DFT results

rhombohedral GaRu₃Sr₂ (space group R3̄m, No. 166)
functional: r2SCAN
Fermi velocity (RMS average): 5.03 10⁵ m/s
plasma energy along the a direction: 4.95 eV
b-axis plasma frequency: 4.95 eV
plasma frequency ωp along c: 3.52 eV

Sr2CoO4 (space group I4/mmm)
functional: r2SCAN
Fermi velocity (RMS average): 3.60 10⁵ m/s
plasma energy along the a direction: 3.43 eV
b-axis plasma frequency: 3.43 eV
plasma frequency ωp along c: 0.42 eV

orthorhombic RhCa₂Sr (space group Pnma, No. 62)
functional: r2SCAN
Fermi velocity (RMS average): 3.64 10⁵ m/s
plasma energy along the a direction: 1.95 eV
b-axis plasma frequency: 2.39 eV
plasma frequency ωp along c: 2.95 eV

orthorhombic Rh₃Sb (space group Pmmn, No. 59)
functional: r2SCAN
Fermi velocity (RMS average): 2.79 10⁵ m/s
plasma energy along the a direction: 3.99 eV
b-axis plasma frequency: 3.77 eV
plasma frequency ωp along c: 3.55 eV